First-principles data

According to DFT (r2SCAN), Li on Si's site in Si2CN4 [Aea2] (remark: this charge state isn't settled) has a distance from the Li atom to its nearest neighbour, N (charge +3) of 1.86 Å, a displacement of the Li atom from the lattice site (charge +3) of 2.77 Å, a distance from the Li atom to its nearest neighbour, N (charge -1) of 1.86 Å, a displacement of the Li atom from the lattice site (charge -1) of 0.23 Å, a distance from the Li atom to its nearest neighbour, N (charge -2) of 1.93 Å and a displacement of the Li atom from the lattice site (charge -2) of 0.14 Å.